VPtTe$_4$ (P2/m, monoclinic) / WC / D(E) averaged from about 0.2 eV below to about 0.2 eV above E$_F$ 0.636 states/eV per atom / spin polarization near the Fermi level 48.31 % / highest spin moment of any atom 1.722 μ_B
Si$_3$Ge$_2$Sn (Imm2, orthorhombic) / DFT-PBEsol / Hill shear modulus 46.89 GPa / E$_{VRH}$ 116.0 GPa / ν$_H$ 0.236 / Vickers hardness (empirical model) 7.080 GPa / aggregate compressional wave velocity V$_P$ 5.696 km/s / shear sound speed (polycrystalline) 3.346 km/s